Simulation summary

compound & system & theory & remark & result \\
\hline
2H-WS$_2$ (space group P63/mmc) doped with 2.3×10²¹ cm⁻³ iodine occupying 6.25% of the sulfur sites & bulk layered structure, periodically repeated neutral impurities, r2SCAN+rVV10 lattice of the pure host, spin-orbit coupling not included & r2SCAN on r2SCAN+rVV10 geometries & the same calculation in HSE06 missed its lab check & m$_{opt}$,∥c (undoped host, RBA, matched electron concentration) 0.756 m₀; basal-plane (⊥ c) electron conductivity mass of the pristine host under equivalent rigid-band n-type doping 0.600 m₀ \\
V-substituted 2H-MoTe$_2$ (P63/mmc, 3.12% of Mo replaced, N_V = 4.1×10²⁰ cm⁻³) & bulk layered structure, periodically repeated neutral impurities, r2SCAN+rVV10 lattice of the pure host, spin-orbit coupling not included & r2SCAN on r2SCAN+rVV10 geometries & the same calculation in HSE06 missed its lab check & optical (conductivity) effective mass of holes in the c direction (undoped host, RBA, same carrier density) 2.65 m₀; optical mass m*$_{opt}$ normal to c (undoped host, rigid bands, same hole concentration) 1.06 m₀ \\